Simulation summary

Task: estimate the optB88-vdW//r2SCAN+rVV10 result for the reaction O-H* + Hf(NMe2)4 → O-Hf(NMe2)3* + HNMe2 (Hf(NMe2)4 = tetrakis(dimethylamido)hafnium) at a full inhibitor layer of acetylacetone (enol) (bound by Hacac + OH* → C5H7O2* + H2O; 3.3 per nm²), less one molecule per cell, on amorphous HfO2 with 6.7 OH per nm² (1.19 nm² cell) (remark: not checked against measurements; a surface atom is drawn up, over an unknown barrier; an unconfirmed saddle; one patch of a glass that a learned potential made).
Answer: TS energy relative to separated reactants 0.40 eV, Ea from the adsorbed state 1.39 eV and ΔETS = ETS(with inhibitor) − ETS(without inhibitor), best site on each surface 2.41 eV

Q: What does rev-vdW-DF2//r2SCAN+rVV10 give for WOCl4 adsorbed on clean Si(100)-(2×2), primitive cell, buckled dimers (coverage 0.85 per nm², intact) (remark: the same calculation in r2SCAN+rVV10 missed its lab check; its spin isn't that in which it was relaxed; not fully relaxed; at best metastable, as a reacted form is lower in r2SCAN+rVV10)?
A: The electronic adsorption energy ΔE_ads, exothermic negative is -1.97 eV.

Task: estimate the ωB97M-V//ωB97X-D3(BJ) result for the reaction of Rh(CH2CHCH2)3 with SiH2Cl2 to form Rh(CH2CHCH2)2(SiHCl2) and CH3CHCH2 in the gas phase.
Answer: Eckart-barrier tunneling enhancement factor at the highest saddle point at 100 °C 1.5, Eckart-barrier tunneling enhancement factor at the highest saddle point at 200 °C 1.3, Eckart-barrier tunneling enhancement factor at the highest saddle point at 300 °C 1.2 and Eckart-barrier tunneling enhancement factor at the highest saddle point at 400 °C 1.1

Task: estimate the BEEF-vdW on rescaled rev-vdW-DF2 geometries result for Si_Al in Al3Ta(110) (Al-terminated, top-plane site) (remark: the same calculation in rev-vdW-DF2 missed its lab check on pure metals).
Answer: substitutional energy of Si at the Al site (μ_Si and μ_Al from the pure solids) 0.05 eV and seg. energy (ref. like site at depth 5.3 Å, negative favors this site) -0.24 eV